1. NiH6I2 [No. 12]: r2SCAN+rVV10 calculated least direct gap with spin-orbit coupling 0.75 eV
2. Na2LaAcSe4 [No. 10]: r2SCAN+rVV10 calculated least direct gap with spin-orbit coupling 2.47 eV
3. Rb2PbSnBr6 [P21/c]: r2SCAN+rVV10 calculated least direct gap with spin-orbit coupling 1.22 eV
4. Ti2RhIrSb2 [No. 6]: r2SCAN calculated least direct gap with spin-orbit coupling 0.92 eV
5. Na2Tl3InBr6 [C2/m]: r2SCAN+rVV10 calculated least direct gap with spin-orbit coupling 1.96 eV
6. CdSiSb2 [No. 122]: r2SCAN+rVV10 calculated least direct gap with spin-orbit coupling 0.51 eV
7. KGa2PaBr8 [No. 10]: r2SCAN+rVV10 calculated least direct gap with spin-orbit coupling 0.61 eV
8. KPbPSe4 [No. 11]: r2SCAN+rVV10 calculated least direct gap with spin-orbit coupling 1.73 eV
9. KLiHfF6 [No. 163]: r2SCAN calculated least direct gap with spin-orbit coupling 8.47 eV
10. Hf2Fe2CoRhAl2 [No. 115]: r2SCAN calculated least direct gap with spin-orbit coupling 0.14 eV
11. Ba2MgUS6 [No. 14]: r2SCAN+rVV10 calculated least direct gap with spin-orbit coupling 0.87 eV
12. Bi2ZnS4 [No. 12]: r2SCAN calculated least direct gap with spin-orbit coupling 1.35 eV